| Crystal | Symmetry | Functional | Remark | Energy of formation [eV/atom] |
|---|---|---|---|---|
| Cs2AuP | Cmcm | SG4 | - | -0.40 |
| hexagonal PtCu6Ge | P-6m2, no. 187 | SevenNet-l3i5 (machine-learned potential) | - | -0.06 |
| hexagonal Zr6FeSb2 | P-62m, no. 189 | DFT-HSE06 | doubtful: the reference from which the result counts may be unsound | -0.46 |
| Na2Zn2GeSn | P-6m2 | DFT (LDA) | - | -0.05 |